Formula	Symmetry	Case	Method	Remark	Result
Cu2AgCl4	#111	at a pressure of 1 GPa	AM05	-	atomic volume 22.5 A^3/atom
C3H5AuClN	P21/m	-	PET-OMAD-S+D3(BJ) (machine-learned potential)	-	enthalpy of formation -0.08 eV per atom
Pt8Co3	#12	-	EAM (force field)	without LO-TO splitting	maximum zone-center phonon frequency (no LO-TO splitting) 226 1/cm
Pt3Nb2	#139	-	DFT (PBEsol)	-	near-Fermi-level density of states (DOS, window half-width ≈ 0.2 eV) 0.545 states/eV per atom
SnIn2ZnAs4	#121	-	DFT-LDA	-	computed band gap Eg 0.00 eV
Pb2HgS2I2	C2/m	-	rev-vdW-DF2	doubtful	harmonic mean of the directional hole effective masses 1.198 m_e
Pb7Si4C3	#160	-	r2SCAN meta-GGA	-	atomic volume 24.6 A^3/atom
Cu2InBTe4	I-4	-	r2SCAN meta-GGA	-	computed direct band gap 1.093 eV
Cu2SO3	P21/c	-1.6% biaxial strain in the (010) plane	HSE06 hybrid DFT	-	lowest photon energy hν with α ≥ 10 μm⁻¹ 3.580 eV; R at 589 nm 14.14 %; real part of the complex refractive index at 589 nm 2.205; Im(ñ) at 589 nm 0.000; real part of the complex refractive index at 193 nm 1.924; Im(ñ) at 193 nm 0.894
HfPd2Se6	C2/m	-1% biaxial strain in the (010) plane	r2SCAN+rVV10	-	distance from Pd to its farthest first-shell neighbor 2.555 angstrom; ε⊥ (normal to the (010) plane) 0.384 %
Pt2NbS4Te2	#12	-	r2SCAN+D3(BJ)	-	atomic volume 22.3 A^3/atom
HfSeBr2	R3m	-	GLLB-SC	-	harmonic mean of the directional hole effective masses 2.884 m_e
TaAl2C2	#71	at a pressure of 3 GPa	HSE06 hybrid DFT	-	computed band gap Eg 0.00 eV
BaIrSiO6	P312	-	r2SCAN meta-GGA	-	near-Fermi-level density of states (DOS, window half-width ≈ 0.2 eV) 0.187 states/eV per atom; degree of spin polarisation around EF 64.63 %; largest local spin magnetic moment μ_spin 1.521 μB
La2O2Cl5	#65	-	TASK	-	computed band gap Eg 0.00 eV
Sc2MnAgC	P4/mmm	+1.5% shear strain between [001] and [110]	r2SCAN meta-GGA	-	mean distance to the closest neighbouring atom 2.294 angstrom; shortest Mn–neighbor distance in the first coordination shell 1.950 angstrom; distance from Mn to its farthest first-shell neighbor 1.950 angstrom
CaSrAsN	#63	-	r2SCAN meta-GGA	-	computed band gap Eg 0.00 eV
Bi2MnBa3O9	#164	-	HSE06 hybrid DFT	-	enthalpy of formation -1.89 eV per atom
Ni2CuSn	P4/mmm	on the lattice of Pd2CuSn	LDA (VWN)	-	near-Fermi-level density of states (DOS, window half-width ≈ 0.2 eV) 0.661 states/eV per atom; Fermi velocity averaged over the Fermi surface 4.058 10⁵ m/s; largest local spin magnetic moment μ_spin 0.000 μB
C6H6IP	#11	-	optB88-vdW	-	atomic volume 12.9 A^3/atom
Zn3Co4Mg	#123	-	DFT (PBEsol)	-	lowest ω_opt(Γ) (< 0 if imaginary) 95.84 1/cm
Al2ZnTa	#123	-	SevenNet-l3i5 (machine-learned potential)	without LO-TO splitting	maximum zone-center phonon frequency (no LO-TO splitting) 323 1/cm
LiCd2GaTe4	I-42m	-	PBEsol+D3(BJ)	-	enthalpy of formation -0.40 eV per atom
Ni6NbGe6	#191	-	DFT (PBEsol)	-	computed band gap Eg 0.00 eV
AgCuSbO3	#7	-	HSE06 hybrid DFT	-	length of lattice vector a 6.087 angstrom; lattice constant b 6.011 angstrom; unit cell dimension c 10.30 angstrom; density 6.911 g/cc; mean distance to the closest neighbouring atom 1.984 angstrom; ∠(a, c) of the conventional cell 119.5 degrees
Pt2CoCr	#123	+3% (001) biaxial strain	HSE12s	doubtful: it relaxed to a cell whose proportions differ from the given one's by over 8%	total magnetic moment per atom 1.65 μ_B/atom
SnPt7Ni	#44	-	DFT (PBEsol)	-	total magnetic moment per atom 0.05 μ_B/atom
MgGe2	#166	-	DFT-LDA	-	atomic volume 20.1 A^3/atom
stannite-type ZnCu2GeSe4	-	+2% biaxial strain parallel to (100), zero out-of-plane strain	DFT-LDA	-	E_strained − E_unstrained 8.103 meV per atom; mean in-plane stress (negative in compression) 2.972 GPa
PbNiH6	#166	-	optB88-vdW	-	lowest ω_opt(Γ) (< 0 if imaginary) 20.36 1/cm
Bi5Zr3In	#191	-	r2SCAN meta-GGA	-	atomic volume 32.1 A^3/atom
WHfO5	#12	-	r2SCAN meta-GGA	-	shortest O–neighbor distance in the first coordination shell 1.846 angstrom; distance from O to its farthest first-shell neighbor 2.253 angstrom